harmonic transition-state theory on rev-vdW-DF2 predicts that the reaction Al(CH3)3* → Al(CH3)2* + CH3* on Al-terminated γ-TiAl(110) precovered with 8.8 Cl per nm² (1.37 nm² cell) (remark: this method missed its lab check on clean surfaces' barriers; the surface itself rearranges; the layer rearranges into a lower form than its reference; the layer has a lower arrangement that the search missed; counts from the reactant's rearranged layer; the search may have missed a lower arrangement of the layer; may include a further rebuilding of the surface; the layer is metastable) has a log10 of the backward rate constant in s⁻¹ (300 °C, per site at unit coverages) of 3.1.
harmonic transition-state theory on r2SCAN+rVV10//rev-vdW-DF2 predicts that the reaction Ru(dmpd)2* + O* → Ru(CH3C(CH2)CC(CH2)CH3)(dmpd)* + OH* on Ru(10-11) (dmpd: 2,4-dimethylpentadienyl) (remark: the same calculation in rev-vdW-DF2 missed its lab check on barriers; close to its periodic image, so may depend on the cell's size) has a log10 of the backward rate constant in s⁻¹ (300 °C, per site at unit coverages) of -23.0.
harmonic transition-state theory on rev-vdW-DF2 gives the reaction Rh(cyclo[CH2CHCHCHCHCH])(MeCp)* → Rh(MeCp)* + cyclo[CH2CHCHCHCHCH]* on Rh(100) (remark: this method missed its lab check on barriers; a ligand is bound by another atom than usual; an adsorbate's ring lies on the surface, and has nearly left its metal; the barrier may be too low, as DFT didn't follow the whole path) a log10 of the backward rate constant in s⁻¹ (300 °C, per site at unit coverages) of 5.5.
harmonic transition-state theory on r2SCAN+rVV10//rev-vdW-DF2 gives the elementary step cyclo[CH(SiH)CHCHCHCH]* → cyclo[CH(Si)CHCHCHCH]* + H* on NiSi(010) with mixed Ni/Si termination (lattice setting b < a < c) (remark: the same calculation in rev-vdW-DF2 missed its lab check on barriers) a log10 of the backward rate constant in s⁻¹ (300 °C, per site at unit coverages) of 7.2.
harmonic transition-state theory on optB88-vdW//rev-vdW-DF2 gives SiH2I2(ads) → SiH2I(ads) + I(ads) on Si-terminated TaSi2(10-12) at an I precoverage of 6.5 nm⁻² (lateral cell area: 1.53 nm²) (remark: the same calculation in rev-vdW-DF2 missed its lab check on clean surfaces' barriers; the surface itself rearranges; the layer rearranges into a higher form than its reference, and a lower one may exist; the barrier may be far too high, as the path may not begin at the reactant's lowest pose; the search may have missed a lower arrangement of the layer) a log10 of the backward rate constant in s⁻¹ (300 °C, per site at unit coverages) of 5.9.
harmonic transition-state theory on optB88-vdW//rev-vdW-DF2 predicts that the reaction Al(CH3)3* → Al(CH3)2* + CH3* on Al-terminated RuAl(100) precovered with 6.5 CH3 per nm² (lateral cell area: 1.07 nm²) (remark: the same calculation in rev-vdW-DF2 missed its lab check on clean surfaces' barriers; the layer rearranges into a higher form than its reference, and a lower one may exist; an adsorbed state may be short-lived; only an estimate, as no saddle converged) has a log10 of the backward rate constant in s⁻¹ (300 °C, per site at unit coverages) of 6.1.
harmonic transition-state theory on RPBE//rev-vdW-DF2 gives SiH4* → SiH3* + H* on Cp-precovered Mo(110) (2.3 Cp/nm²) (lateral cell area: 1.75 nm²) a log10 of the backward rate constant in s⁻¹ (300 °C, per site at unit coverages) of 9.0 and a log10 of the reaction probability per collision from the gas (300 °C, if the layer doesn't block it) of 0.0.
harmonic transition-state theory on RPBE//rev-vdW-DF2 gives the step Si3H8* + Br* -> SiH3SiH2SiH2* + HBr* on Si-terminated tetragonal WSi2(112) at 6.4 Br per nm² precoverage (lateral cell area: 1.24 nm²) (remark: the surface itself rearranges; the layer rearranges into a lower form than its reference; the layer has a lower arrangement that the search missed; the barrier may be too high, as the path starts above the reactants' lowest state; the layer rearranges into a higher form than its reference, and a lower one may exist) a log10 of the backward rate constant in s⁻¹ (300 °C, per site at unit coverages) of 0.1.
harmonic transition-state theory on r2SCAN+rVV10//rev-vdW-DF2 predicts that the dissociation of adsorbed Al(CH2CHCH2)I2 into adsorbed AlI2 and CH2CHCH2 on the Al-terminated NiAl(100) surface (remark: the same calculation in rev-vdW-DF2 missed its lab check on barriers; an adsorbate has partly split) has a log10 of the backward rate constant in s⁻¹ (300 °C, per site at unit coverages) of 6.7.
harmonic transition-state theory on rev-vdW-DF2 predicts that the reaction SiF2I2* → SiFI2* + F* on Si/Ti-terminated C54-TiSi2(131) (axes a < b < c) (remark: this method missed its lab check on barriers; it probably has a faster way to split; only an estimate, as no saddle converged; a reactant or product has no intact minimum) has a log10 of the backward rate constant in s⁻¹ (300 °C, per site at unit coverages) of -5.1.
harmonic transition-state theory on rev-vdW-DF2 predicts that MoI4* + SiI3* → MoI3* + SiI4* on the Si-terminated hexagonal MoSi2(10-11) surface (remark: this method missed its lab check on barriers; the surface itself rearranges) has a log10 of the backward rate constant in s⁻¹ (300 °C, per site at unit coverages) of 7.5.
harmonic transition-state theory on RPBE//rev-vdW-DF2 predicts that the reaction Ni(CH3CH(CH2)CH3)(tmeda)Cl* → Ni(CH3C(CH2)CH3)(tmeda)Cl* + H* on Al-terminated Ni2Al3(10-11) (tmeda: tetramethylethylenediamine) (remark: a pose with a barely broken bond is lower; further bonds break past the saddle) has a log10 of the backward rate constant in s⁻¹ (300 °C, per site at unit coverages) of 1.7.
harmonic transition-state theory on RPBE//rev-vdW-DF2 predicts that *SiF3CH3 → *SiF2CH3 + *F on Mo5Si3(110) (Si-terminated) has a log10 of the backward rate constant in s⁻¹ (300 °C, per site at unit coverages) of 3.7 and a log10 of the reaction probability per collision from the gas (300 °C) of -16.0.
harmonic transition-state theory on r2SCAN+rVV10//rev-vdW-DF2 predicts that the Co(CO)3(NO)* fragmentation step giving Co(CO)2(NO)* + CO* on an Co(0001) slab (remark: the same calculation in rev-vdW-DF2 missed its lab check on barriers; a ligand is bound by another atom than usual; its magnetic state may differ from rev-vdW-DF2's; the barrier may be far too high, as the top wasn't joined to the reactant; it probably has a faster way to split; no saddle, as the path falls straight to the products) has a log10 of the backward rate constant in s⁻¹ (300 °C, per site at unit coverages) of 9.4.
harmonic transition-state theory on r2SCAN+rVV10//rev-vdW-DF2 gives the reaction SiH4* → SiH3* + H* on Ru/Si-terminated CsCl-type RuSi(110) precovered with 8.2 Cl per nm² (0.97 nm² cell) (remark: the same calculation in rev-vdW-DF2 missed its lab check on clean surfaces' barriers; the surface itself rearranges; the layer rearranges into a lower form than its reference; the layer has a lower arrangement that the search missed; the layer rearranges into a higher form than its reference, and a lower one may exist; the search may have missed a lower arrangement of the layer) a log10 of the backward rate constant in s⁻¹ (300 °C, per site at unit coverages) of 8.6.
harmonic transition-state theory on rev-vdW-DF2 predicts that the reaction Cu(CH3C(O)CHC(CH2)O)(P(CH3)3)* → Cu(P(CH3)3)* + CH3C(O)CHC(CH2)O* on Al/Cu-terminated η2-CuAl(001) (axes b < c < a) (remark: this method missed its lab check on barriers) has a log10 of the backward rate constant in s⁻¹ (300 °C, per site at unit coverages) of 8.0.
harmonic transition-state theory on RPBE//rev-vdW-DF2 predicts that the surface step Co(CO)2(ads) → Co(CO)(ads) + CO(ads) on Al/Co-terminated CoAl(110) with a preadsorbed CO coverage of 6.6 nm⁻² (lateral cell area: 0.91 nm²) has a log10 of the backward rate constant in s⁻¹ (300 °C, per site at unit coverages) of 5.7.
harmonic transition-state theory on rev-vdW-DF2 predicts that the surface reaction Si3H8_ad → SiH3SiH2SiH2_ad + H_ad on Si-terminated Mo3Si(110) in the presence of 14.8 coadsorbed F per nm² (lateral cell area: 1.35 nm²) (remark: this method missed its lab check on clean surfaces' barriers; the surface itself rearranges; the layer rearranges into a lower form than its reference; the layer has a lower arrangement that the search missed; counts from the reactant's rearranged layer; the top may be too high, as its layer is in a higher form than the reactant's; may include a further rebuilding of the surface) has a log10 of the backward rate constant in s⁻¹ (300 °C, per site at unit coverages) of 4.8.
harmonic transition-state theory on RPBE//rev-vdW-DF2 gives the reaction SiH2Cl2* → SiHCl2* + H* on Ni-terminated δ-Ni2Si(100) (axes b < a < c) precovered with 22.9 Ni per nm² (1.05 nm² cell) (remark: the saddle is mainly another motion than the bond's breaking) a log10 of the backward rate constant in s⁻¹ (300 °C, per site at unit coverages) of -4.1 and a log10 of the reaction probability per collision from the gas (300 °C) of -4.9.
harmonic transition-state theory on optB88-vdW//rev-vdW-DF2 predicts that the reaction AlH(acac)* → AlH* + acac* on Pt(111) (acac: acetylacetonate) (remark: the same calculation in rev-vdW-DF2 missed its lab check on barriers; DFT didn't follow the whole path) has a log10 of the backward rate constant in s⁻¹ (300 °C, per site at unit coverages) of 12.9.
harmonic transition-state theory on r2SCAN+rVV10//rev-vdW-DF2 predicts that AlCl3* dissociation to AlCl2* + Cl* on AlCl/Ir(111) with 4.8 AlCl species/nm² (lateral cell area: 1.03 nm²) (remark: the same calculation in rev-vdW-DF2 missed its lab check on clean surfaces' barriers) has a log10 of the backward rate constant in s⁻¹ (300 °C, per site at unit coverages) of 9.6 and a log10 of the reaction probability per collision from the gas (300 °C, if the layer doesn't block it) of 0.0.